{"compound": "Hf3Ga2", "space_group": "P4/mbm", "method": "r2SCAN", "formation energy [eV per atom]": -0.5}
{"compound": "Na2SrMnP2O8", "space_group": "P-3m1", "system": "at the lattice parameters of Na2BaMnP2O8", "method": "HLE16", "net magnetic moment [μB per atom]": 0.4}
{"compound": "Sc2GeTe", "space_group": "P3m1", "system": "ordered P3m1 structure with 25% unlike-atom pairs", "method": "MACE-MPA-0 (machine-learned potential)", "energy relative to the P63/mmc order [meV/atom]": 132.4}
{"compound": "BiAs7O12", "space_group": "P1", "method": "rev-vdW-DF2", "volume [Å³ per atom]": 15}
{"compound": "Rh4CuAl5", "space_group": "P4/mmm", "system": "(001)-plane biaxial strain: +2.4%, cell clamped out of plane", "method": "BLYP", "remark": "doubtful", "density of states within about 0.2 eV of the Fermi level [states/eV per atom]": 0.378}
{"compound": "dry ice (carbon dioxide)", "system": "-1.5% axial strain in the [110] direction", "method": "r2SCAN+D3(BJ)", "calculated smallest direct gap [eV]": 7.488}
{"compound": "Lu2Mo2C3", "space_group": "C2/m", "method": "PBEsol", "volume [Å³ per atom]": 14}
{"compound": "RbKSnCl6", "space_group": "I-4", "method": "PET-OMAD-S+D3(BJ) (machine-learned potential)", "formation energy [eV per atom]": -1.6}
{"compound": "ZnCuMo2O8", "space_group": "P-1", "system": "at 4 GPa", "method": "PBEsol", "calculated band gap [eV]": 0.0}
{"compound": "P2TeSeS", "space_group": "C2/m", "method": "PBEsol+D3(BJ)", "remark": "doubtful: it relaxed to a cell whose proportions differ from the given one's by over 8%", "hole mass (harmonic mean over directions) [m_e]": 0.132}
{"compound": "CaTaNO2", "space_group": "P4/mmm", "method": "r2SCAN", "density [g/cm³]": 6.921, "mean distance to the nearest neighbour [Å]": 2.159, "lattice constant a [Å]": 3.969, "lattice constant c [Å]": 4.067, "mean distance from the Ca site to its 12 nearest neighbours [Å]": 2.830}
{"compound": "CaAu2Al", "space_group": "P6_3/mmc", "method": "HSE06", "calculated band gap [eV]": 0.0}
{"compound": "Pt5InAl4", "space_group": "P4/mmm", "method": "PBEsol", "remark": "without LO-TO splitting", "highest zone-center phonon frequency [cm⁻¹]": 356}
{"compound": "BAl3N3Sb", "space_group": "P3m1", "method": "SCAN", "calculated band gap [eV]": 0.0}
{"compound": "Y4O3", "space_group": "I4/mmm", "method": "MACE-MPA-0 (machine-learned potential)", "elastic constant C44 [GPa]": 61.91, "Poisson's ratio (Hill average)": 0.293, "longitudinal speed of sound in a polycrystal [km/s]": 5.684, "transverse speed of sound in a polycrystal [km/s]": 3.077, "elastic Debye temperature [K]": 401.7}
{"compound": "ScSbSe3", "system": "2D sheet, isotropic in-plane strain of -0.8%", "method": "LDA", "hole mass (harmonic mean over directions) [m_e]": 0.384}
{"compound": "strontium tin oxide", "space_group": "P4/mbm", "method": "r2SCAN", "onset of strong absorption (10 per μm) [eV]": 4.189, "reflectance at 589 nm [%]": 11.34, "refractive index at 589 nm": 2.015, "extinction coefficient at 589 nm": 0.000, "refractive index at 193 nm": 2.349, "extinction coefficient at 193 nm": 0.351}
{"compound": "Mo3ReS8", "space_group": "P-6m2", "method": "r2SCAN+D3(BJ)", "density [g/cm³]": 5.671, "mean distance to the nearest neighbour [Å]": 2.398, "lattice constant a [Å]": 3.179, "lattice constant c [Å]": 24.44, "mean distance from the Mo site to its 6 nearest neighbours [Å]": 2.403}
{"compound": "Sc2TaMn3", "space_group": "P4/mmm", "method": "PBEsol", "remark": "doubtful", "largest spin moment on one atom [μB]": 2.255}
{"compound": "ZnTiF6", "space_group": "Fm-3m", "method": "PET-MAD-S 1.6 (machine-learned potential)", "longitudinal speed of sound in a polycrystal [km/s]": 6.505, "transverse speed of sound in a polycrystal [km/s]": 3.325, "elastic Debye temperature [K]": 454.1}
{"compound": "Cu4Cd2Ge2SeSTe6", "space_group": "Cm", "system": "+3% biaxial strain in the (001) plane, other dimensions held", "method": "HSE06", "calculated smallest direct gap [eV]": 0.625, "energy relative to the unstrained cell [meV/atom]": 17.54, "mean in-plane stress, positive in tension [GPa]": 3.233}
{"compound": "Ti3Fe2Co", "space_group": "Cm", "system": "at the lattice parameters of Mn3Fe2Co", "method": "PBEsol", "mean distance to the nearest neighbour [Å]": 2.338, "mean distance from the Ti site to its 8 nearest neighbours [Å]": 2.421}
{"compound": "ZrTa2Fe3", "space_group": "P4/mmm", "system": "ferromagnetic (110) planes stacked antiferromagnetically", "method": "r2SCAN", "net magnetic moment [μB per atom]": 0.0}
{"compound": "InBi", "space_group": "P4/mmm", "method": "TASK", "calculated band gap [eV]": 0.0}